[PBEsol+SOC] geikielite (magnesium titanate), cadmium atom occupying a titanium lattice site, with 25% cadmium: net spin magnetic moment per cell = 1.998 μ_B, largest local spin magnetic moment μ_spin = 0.431 μ_B, maximum absolute site-resolved orbital moment m_orb = 0.016 μ_B
[mBJ] GeSi4C4Sn [I-4, No. 82], gallium atom occupying a germanium lattice site, substitution level 1/4: net spin magnetic moment per cell = 1 μ_B, largest local spin magnetic moment μ_spin = 0.162 μ_B
[GGA-PBEsol] Pb2BaS3 [P-3m1, No. 164], neutral lead-on-sulfur antisite (next to 6 Pb), supercell size: 24 atoms (remark: doubtful: the moment doesn't fit the electron count, so bands are partly filled on this k-mesh): net spin magnetic moment per cell = 1.667 μ_B, largest local spin magnetic moment μ_spin = 0.201 μ_B
[r2SCAN+D3(BJ)] TiZr2GeO8 [C222, No. 21], neutral native titanium interstitial, supercell size: 48 atoms: net spin magnetic moment per cell = 2 μ_B, largest local spin magnetic moment μ_spin = 0.379 μ_B
[r²SCAN] V2CaO5 [P2_1/m, No. 11], scandium atom occupying a calcium lattice site, substitution level 1/4 (remark: doubtful): net spin magnetic moment per cell = 0.010 μ_B, largest local spin magnetic moment μ_spin = 0.965 μ_B
[r2SCAN+rVV10] Mn2MgCl6 [C2/m, No. 12], neutral copper in an interstitial position, supercell size: 36 atoms (remark: not the ground state): net spin magnetic moment per cell = 39 μ_B, largest local spin magnetic moment μ_spin = 4.531 μ_B
[GGA-PBEsol] VInBaF6 [P3m1, No. 156], neutral native vanadium interstitial, supercell size: 27 atoms: net spin magnetic moment per cell = 11 μ_B, largest local spin magnetic moment μ_spin = 2.135 μ_B
[DFT-LDA] MoCs2OBr5 [I4mm, No. 107], sulfur atom occupying an oxygen lattice site, substitution level 1/4: net spin magnetic moment per cell = 4 μ_B, largest local spin magnetic moment μ_spin = 0.994 μ_B
[GGA-PBEsol] ThPbI5Br [Cc], Ta substituting for Th, 1 in 4: net spin magnetic moment per cell = 1 μ_B, largest local spin magnetic moment μ_spin = 0.514 μ_B
[r²SCAN] CuBSSe [I2_12_12_1, No. 24], arsenic atom occupying a sulfur lattice site, substitution level 1/8: net spin magnetic moment per cell = 1 μ_B, largest local spin magnetic moment μ_spin = 0.145 μ_B
[WC] Zn7MgO8 [I-4m2, No. 119], copper atom occupying a zinc lattice site (site 2 of 2), substitution level 1/14: net spin magnetic moment per cell = 0.997 μ_B, largest local spin magnetic moment μ_spin = 0.535 μ_B
[HSE] Ba3ZrTi2O9 [Amm2], H substituting for O (next to 1 Ti), 1 in 18 (remark: doubtful): net spin magnetic moment per cell = 0.500 μ_B, largest local spin magnetic moment μ_spin = 0.125 μ_B